First-principles data

Compound; Space group; System; Method; Remark; Result
β-Ga₂O₃ (010) surface without adsorbates; -; "surface O atom (bonded to 2 Ga, and to Ga of the adsorbate; 0.3 Å above the adsorbate-free surface's top heavy atom) beside reacted GaMe3 (split into C2H6Ga (on O) and CH3 (on Ga)), surface concentration Γ = 0.73 nm⁻²"; HSE06 ΔSCF on r2SCAN+rVV10 geometries; "its lab check passed, but had no case like this; the surface is metastable, as it has a lower form; other products may be lower"; "core-level O 1s binding energy (from the vacuum level of the adsorbate-free surface, calibrated to one measured line) 537.23 eV; core-level O 1s binding-energy shift (relative to the substrate's own line) 0.94 eV"
MoCl₅ on the chlorinated monoclinic HfO₂ (-111) surface (Cl: 2.3 terminal, 6.9 bridging per nm²); -; molecular adsorbate, areal density 0.76 nm⁻²; r2SCAN+rVV10; -; "shortest bond from adsorbate Mo to surface Cl 2.80 Å; largest change in Mo-Cl bond length on adsorption 0.038 Å"
BaF₂(111) surface; -; reaction BaI* + F* + HI(g) → BaI2* + HF(g) at a top Ba atom (originally bonded to 7 F), in-plane supercell area: 1.48 nm2; RPBE//r2SCAN+rVV10; "not checked against measurements; a state may be metastable"; reaction energy of the ligand's uptake 0.09 eV
amorphous In-Ga-Zn oxide (In:Ga:Zn = 2:1:3); -; "O atom (bonded to 1 In, 1 Ga and 2 Zn; 3.53 Å from the defect) at an O vacancy (charge +2; the missing O was bonded to 2 Ga and 1 Zn; nearest metals Ga at 1.4 Å, Zn at 2.2 Å, Ga at 2.5 Å, Zn at 2.7 Å and Zn at 2.8 Å)"; r2SCAN; "not checked against measurements; a learned potential made the glass; includes a lasting rearrangement of the glass; without the cell's charged background, about 0.2 eV higher per unit of positive charge; with the core hole its sign may differ"; "initial-state O 1s binding-energy shift (relative to its element's mean in the defect-free film) 0.30 eV; initial-state O 1s binding-energy shift (relative to the same atom without the defect) 0.39 eV"
amorphous In-Ga-Zn oxide (In:Ga:Zn = 3:2:1); -; O atom (bonded to 1 In, 1 Ga and 1 Zn at 1.82 to 2.14 Å) (the higher in coupling of 2 such), defect-free, quenched sample 6; r2SCAN with semicore states; "such values missed their lab check; a learned potential made the glass; the sign means little, as η is near 1"; quadrupole coupling C_Q of ¹⁷O 4.60 MHz
pyridine adsorbed on GaN(0001), with three Cl for every four top Ga atoms; -; coverage 0.95 per nm², intact; r2SCAN+rVV10; "not checked against measurements; the slab has an unscreened polarization field"; adsorption energy (negative if bound) -0.39 eV
gaseous Mo(EtCp)(CO)2(NO); -; name: dicarbonyl(ethylcyclopentadienyl)(nitrosyl)molybdenum; binary-encounter-Bethe (BEB) theory on G0W0 levels//ωB97X-D3(BJ); not checked against measurements; "electron-impact ionization rate coefficient (Maxwellian electrons, kT = 2 eV) 1.4e-15 m³/s; electron-impact ionization rate coefficient (Maxwellian electrons, kT = 3 eV) 8.6e-15 m³/s; electron-impact ionization rate coefficient (Maxwellian electrons, kT = 5 eV) 4.7e-14 m³/s; electron-impact ionization rate coefficient (Maxwellian electrons, kT = 10 eV) 2.3e-13 m³/s"
a-In-Zn-O (cation ratio In:Zn = 1:5); -; "Zn atom (bonded to 4 O; 3.72 Å from the defect) at an O vacancy (charge 0; the missing O was bonded to 1 In and 3 Zn; nearest metals Zn at 1.3 Å, Zn at 1.5 Å, Zn at 2.1 Å, In at 2.6 Å and In at 3.4 Å)"; r2SCAN; "such values missed their lab check; a learned potential made the glass; includes a lasting rearrangement of the glass"; "quadrupole coupling C_Q of ⁶⁷Zn 20.0 MHz; field-gradient asymmetry η 0.53"
anatase titania; -; N–N complex (N_O–N_O), charge -1, spin 1/2, about C1 symmetry, nucleus: N with 3 Ti at 1.96 to 2.05 Å, part of the defect and with the most spin; r2SCAN on HSE06 geometries; "this charge is never the stable one; in a test radical the isotropic part was over 25% off the all-electron value"; "isotropic ¹⁴N hyperfine coupling a 40.2 MHz; axial ¹⁴N hyperfine coupling b (A∥ = a + 2b) 32.9 MHz"
[Ce(C₃H₅O₃)(H₂O)₇]2+ in water; -; "tricapped trigonal prismatic, doublet, ligand bound by 1 alcohol OH and 1 carboxyl O, protonated at coordinated alcohol O; ligand, in any protonation state: L-lactate"; ωB97M-V/SMD//B3LYP-D4 with 12 explicit outer waters; -; total intrinsic atomic orbital charge on the outer waters 0.52 e
zircon-type ZrSiO₄; -; Ru atom occupying a Zr lattice site; r2SCAN with HSE06 band edges; such peaks were too low in GaN; emission peak if radiative (electron capture at charge 0) 2.35 eV
a-Ga-Zn-O (cation ratio Ga:Zn = 5:1); -; O atom (bonded to 3 Ga at 1.84 to 1.87 Å), no defects, quench #5; LAK on r2SCAN geometries; "such values missed their lab check; a learned potential made the glass"; quadrupole coupling C_Q of ¹⁷O 4.56 MHz
interstitial N₂ in amorphous Ga-Zn-O (Ga:Zn = 1:2); -; -; HSE06; "a learned potential made the glass; not checked against measurements; a lower hop is often missed; one hop doesn't show how mobile it is"; standard deviation over sites beside voids of the lowest single-hop barrier (charge 0, N2 moves to another place) 0.46 eV
dissociation of adsorbed CH₃OH into adsorbed CH₂OH and H on C₂H₅-precovered Ru(0001) (5.9 C₂H₅ per nm²); -; periodic surface cell of 1.02 square nanometres; optB88-vdW//rev-vdW-DF2; not checked against measurements; reaction energy (each species adsorbed separately) 0.32 eV
Si(110) surface with its remaining dangling bonds terminated by H; -; reaction AsH2C(CH3)3(g) → AsHC(CH3)3* + H* (dissociative adsorption) at two top atoms that face each other across a trough (bare Si and bare Si), 1.25 nm² simulation cell; RPBE//r2SCAN+rVV10; r2SCAN+rVV10 missed its lab check on barriers; "activation barrier (from the start of the path) 0.29 eV; transition-state energy (relative to the separated reactants) 0.12 eV; reverse barrier 1.87 eV"
IGZO; P2/m; N–vacancy complex (N_O–Va_In), Ga and Zn ordered in rows, charge -1, spin 1/2, on the In site with 6 O at a mean 2.19 Å and the O site with 1 Ga and 3 In at a mean 2.15 Å, about C1 symmetry, nucleus: N with 1 O at 1.35 Å, 1 Ga at 2.00 Å and 1 In at 2.23 Å, part of the defect and with the most spin; HSE06; this charge is never the stable one; "principal ¹⁴N hyperfine value (smallest in size) -1.46 MHz; principal ¹⁴N hyperfine value (middle in size) 1.85 MHz; principal ¹⁴N hyperfine value (largest in size) 108 MHz; core-polarization part of the isotropic ¹⁴N hyperfine coupling -36.3 MHz"